Cu4InLa (space group F-43m) | DFT (r2SCAN) | energy of formation -0.22 eV per atom
Y2RhPd (space group Fm-3m) | DFT (r2SCAN) | energy of formation -0.88 eV per atom
LaMgPt2Si2 (space group P-3m1) | DFT (r2SCAN) | energy of formation -1.02 eV per atom
CrMoNi6 (space group Fmmm) | DFT (r2SCAN) | energy of formation 0.04 eV per atom